Simulation summary

Compound & Symmetry & System & Theory & Remark & Misfit volume per Sc solute atom with respect to the pure host [Å^3] \\
\hline
AlN & P63mc & ordered alloy with Sc on 1 of 6 Al sites, wurtzite structure, neutral Al5ScN6 cell of symmetry P31m & r2SCAN & good to about 1 Å³ & 6.9 \\